Formula; Symmetry; Method; Result
NiRuP; F-43m; r²SCAN; "mass per unit volume 8.29 g/cc; E_hull (compound itself excluded from the hull) -76 meV atom⁻¹; E_coh 5.37 eV/atom; D(EF) 0.42 per eV per atom"
CuBe2AlTe4; I-42m; HSE06+D3; cell volume per atom 23.7 Å3/atom